Simulation summary

Ba2Ni3 in P-3m1 was studied in DFT-r2SCAN, where its ΔEf equals 0.0 eV per atom.

Within DFT-r2SCAN, AlMo3N5 in Pca21 is found to have a ΔEf of -0.7 eV per atom.